Computed values

LaPdIn4 (P21/m), Cd substituting for In (6-fold site), 1 in 16 by HSE06 hybrid DFT => substitutional energy 0.1 eV